Compound	Space group	Functional	Result
tetragonal ZnPtO2	P42/mmc, No. 131	r2SCAN meta-GGA	percentage of the positive CTE contribution offset by negative-Grüneisen modes at room temperature (r2SCAN) 37 %
cubic Rb6CaF8	Fm-3m, No. 225	r2SCAN meta-GGA	percentage of the positive CTE contribution offset by negative-Grüneisen modes at room temperature (r2SCAN) 3 %; classical-limit thermal pressure coefficient (r2SCAN) 2.42 MPa/K
triclinic LaCuW2O8	P-1, No. 2	r2SCAN meta-GGA	percentage of the positive CTE contribution offset by negative-Grüneisen modes at room temperature (r2SCAN) 4 %; r2SCAN full-QHA average linear CTE at room temperature 5.3 ppm/°C
monoclinic Pt6Si5	P21/m, No. 11	r2SCAN meta-GGA	percentage of the positive CTE contribution offset by negative-Grüneisen modes at room temperature (r2SCAN) 2 %; r2SCAN full-QHA average linear CTE at room temperature 9.4 ppm/°C